Computed values

1. MgHf2MnIr2Al2 (P-4m2): r2SCAN magnitude of the spin contribution to the manganese magnetic moment in the presence of SOC 3.83 Bohr magnetons